Computed values

* wurtzite GaN (P63mc), nearest-neighbor Li_Ga–Sc_Ga pair, charge -1, spin 1/2, about C1 symmetry, nucleus: Ga with 4 N at 1.94 to 1.95 Å, 3.51 Å from the atom with the most spin: PBEsol on HSE06 geometries (remark: the isotropic part lacks core polarization) Fermi contact term for ⁶⁹Ga -13.0 MHz, axial hyperfine coupling constant b of ⁶⁹Ga (with A∥ = a + 2b) 0.49 MHz
* monoclinic Ga2O3, nearest-neighbor Be_Ga–Mg_Ga pair, charge -1, spin 1/2, on the Ga site with 4 O at a mean 1.84 Å and the Ga site with 6 O at a mean 2.00 Å, about C1 symmetry, nucleus: Ga with 4 O at 1.83 to 1.86 Å, 3.36 Å from the atom with the most spin: PBEsol on HSE06 geometries (remark: the isotropic part lacks core polarization) Fermi contact term for ⁶⁹Ga -15.8 MHz, axial hyperfine coupling constant b of ⁶⁹Ga (with A∥ = a + 2b) 0.61 MHz